Calculated properties

GaRbGeCl6 [P312] / r²SCAN / mean atomic volume: 30.5 Å³ per atom
ordered TiPdNiIn0.5Al0.5 [P-4m2] / GGA-PBEsol / mean atomic volume: 14.3 Å³ per atom